Formula  Space group  Case  Theory  Remark  Result
Cu<sub>2</sub>Zr<sub>8</sub>InMg  I4/mmm, #139  -  HSE06 hybrid DFT  -  density of states within about 0.4 eV of the Fermi level 0.612 states/eV per atom; highest zone-centre vibration of the computed cell 258.4 cm⁻¹; energy of mixing from MgZr4Cu and InZr4Cu in the P4/mmm structure -16.76 meV/atom
In<sub>2</sub>Ba  P6<sub>3</sub>/mmc, #194  -  vdW-DF3-opt2  doubtful  density of states within about 0.4 eV of the Fermi level 0.209 states/eV per atom
Al<sub>3</sub>NiPtRu  P4mm, #99  -  HSE06 hybrid DFT  -  density of states within about 0.4 eV of the Fermi level 0.216 states/eV per atom
RhIr<sub>5</sub>Si<sub>4</sub>  C2/m, #12  -  r²SCAN+SOC  -  density of states within about 0.4 eV of the Fermi level 0.212 states/eV per atom
TiZrHfN<sub>3</sub>  P-6m2, #187  -  r²SCAN+SOC  -  density of states within about 0.4 eV of the Fermi level 0.276 states/eV per atom
Ni<sub>2</sub>Nb  Fmmm, #69  -  rVV10  -  density of states within about 0.4 eV of the Fermi level 0.631 states/eV per atom
Zn<sub>3</sub>Hf  I4/mmm, #139  -  HSE06 hybrid DFT  -  density of states within about 0.4 eV of the Fermi level 0.256 states/eV per atom; highest zone-centre vibration of the computed cell 208.9 cm⁻¹
LaHg3Si  Fmm2  -  HSE06 hybrid DFT  -  density of states within about 0.4 eV of the Fermi level 0.252 states/eV per atom
cobalt monotelluride  P6<sub>3</sub>/mmc, #194  -  DFT-LDA  -  density of states within about 0.4 eV of the Fermi level 0.891 states/eV per atom
Ti3W2Al  P4/mmm  -  r2SCAN meta-GGA  -  density of states within about 0.4 eV of the Fermi level 0.936 states/eV per atom; highest zone-centre vibration of the computed cell 342.4 cm⁻¹
iridium diboride  Pmmn, #59  -  HSE06 hybrid DFT  -  density of states within about 0.4 eV of the Fermi level 0.215 states/eV per atom
Ag<sub>3</sub>CdAu<sub>2</sub>Pd<sub>6</sub>  I4mm, #107  -  GGA-PBEsol  -  density of states within about 0.4 eV of the Fermi level 0.597 states/eV per atom; shear modulus (Hill average) 44.66 GPa; Young's modulus (Hill average) 122.8 GPa; elastic constant C11 201.1 GPa; elastic constant C12 130.5 GPa; elastic constant C13 154.3 GPa
Rb2Fe3IrAs4  C222  -  r2SCAN meta-GGA  doubtful  density of states within about 0.4 eV of the Fermi level 0.517 states/eV per atom; spin polarisation near the Fermi level -2.58 %; highest zone-centre vibration of the computed cell 284.1 cm⁻¹; largest spin moment on one atom 2.873 μB; energy of mixing from RbIr2As2 and RbFe2As2 in the I4/mmm structure -58.31 meV/atom
CuTi<sub>4</sub>AgPt<sub>4</sub>  Pmm2, #25  -  r2SCAN meta-GGA  -  density of states within about 0.4 eV of the Fermi level 0.862 states/eV per atom; highest zone-centre vibration of the computed cell 278.8 cm⁻¹
Ga<sub>8</sub>PdNi<sub>3</sub>  Pm-3m, #221  -  SCAN  doubtful  density of states within about 0.4 eV of the Fermi level 0.342 states/eV per atom
Hf5TiS6  P-62m  -  mBEEF  -  density of states within about 0.4 eV of the Fermi level 0.128 states/eV per atom; energy of mixing from TiS and HfS in the P-6m2 structure 2.813 meV/atom
SnRuCoMn  Pmmm, #47  -  DFT-LDA  -  density of states within about 0.4 eV of the Fermi level 0.688 states/eV per atom; spin polarisation near the Fermi level 44.98 %; largest spin moment on one atom 3.196 μB
Ge<sub>2</sub>Sc  Fmmm, #69  -  r²SCAN+SOC  -  density of states within about 0.4 eV of the Fermi level 0.573 states/eV per atom
ZnTi  Cmmm, #65  -  DFT-LDA  -  density of states within about 0.4 eV of the Fermi level 0.747 states/eV per atom
Nb4VCrMn6  I4/mmm  -  MS2  -  density of states within about 0.4 eV of the Fermi level 0.635 states/eV per atom
WMoNi<sub>2</sub>Ge<sub>4</sub>Si<sub>4</sub>  C222, #21  -  vdW-DF3-opt2  -  density of states within about 0.4 eV of the Fermi level 0.698 states/eV per atom
SnLa<sub>4</sub>Ge<sub>3</sub>  Cm, #8  -  GGA-PBEsol  -  density of states within about 0.4 eV of the Fermi level 0.795 states/eV per atom; shear modulus (Hill average) 37.76 GPa; Young's modulus (Hill average) 95.38 GPa; highest zone-centre vibration of the computed cell 172.9 cm⁻¹; energy of mixing from LaSn and LaGe in the Cmcm structure 22.29 meV/atom; Poisson's ratio (Hill average) 0.263
CuCo  P6<sub>3</sub>/mmc, #194  -  HSE06 hybrid DFT  -  density of states within about 0.4 eV of the Fermi level 0.343 states/eV per atom; spin polarisation near the Fermi level -32.92 %; largest spin moment on one atom 2.113 μB
HfZr3Ru4Sb4  P-43m  -  GGA-PBEsol  -  density of states within about 0.4 eV of the Fermi level 1.079 states/eV per atom; shear modulus (Hill average) 51.12 GPa; Young's modulus (Hill average) 137.9 GPa; highest zone-centre vibration of the computed cell 207.9 cm⁻¹; energy of mixing from HfRuSb and ZrRuSb in the F-43m structure -0.306 meV/atom; Poisson's ratio (Hill average) 0.348
Nb<sub>5</sub>TaS<sub>6</sub>  P-31m, #162  +3% biaxial strain in the (0001) plane, other dimensions held  GGA-PBEsol  -  density of states within about 0.4 eV of the Fermi level 0.639 states/eV per atom; energy relative to the unstrained cell 33.46 meV/atom; mean in-plane stress, positive in tension 11.08 GPa
Sn<sub>4</sub>Ag  Ccce, #68  -  HSE06 hybrid DFT  -  density of states within about 0.4 eV of the Fermi level 0.406 states/eV per atom; highest zone-centre vibration of the computed cell 142.8 cm⁻¹
RuIr3Ga4  Im-3m  -  HSE06 hybrid DFT  -  density of states within about 0.4 eV of the Fermi level 0.136 states/eV per atom
Bi<sub>2</sub>Zn<sub>2</sub>Sr  C2/m, #12  -  optB86b-vdW  -  density of states within about 0.4 eV of the Fermi level 0.102 states/eV per atom
TaAsS  P2<sub>1</sub>/c, #14  -  GGA-PBEsol  -  density of states within about 0.4 eV of the Fermi level 0.553 states/eV per atom; shear modulus (Hill average) 33.68 GPa; Young's modulus (Hill average) 89.55 GPa; Poisson's ratio (Hill average) 0.329; longitudinal speed of sound in a polycrystal 3.846 km/s; transverse speed of sound in a polycrystal 1.940 km/s
W<sub>3</sub>TaHf<sub>4</sub>Si<sub>4</sub>  I-42m, #121  -1.5% biaxial strain in the (001) plane  mTASK  doubtful  density of states within about 0.4 eV of the Fermi level 0.383 states/eV per atom
Al<sub>2</sub>Ti<sub>3</sub>La<sub>3</sub>C<sub>2</sub>  Fmmm, #69  -  OFR2  -  density of states within about 0.4 eV of the Fermi level 0.880 states/eV per atom
Zn<sub>2</sub>Ni<sub>2</sub>PtCoTi<sub>2</sub>  C222, #21  -  revTPSS  -  density of states within about 0.4 eV of the Fermi level 0.506 states/eV per atom